| compound | space group | method | intraband plasma frequency [eV] | rms band velocity at the Fermi level [×10⁵ m/s] | ρ·λ [×10⁻¹⁶ Ω m²] | minimum plasma frequency [eV] | maximum plasma energy ħω_p [eV] | product of resistivity and electron mean free path along the most favourable axis [×10⁻¹⁶ Ω m²] |
|---|---|---|---|---|---|---|---|---|
| Sc3Ir6Si5 | Pmmn | DFT (r2SCAN) | 2.14 | 2.67 | 31.5 | 1.61 | 2.89 | 19.0 |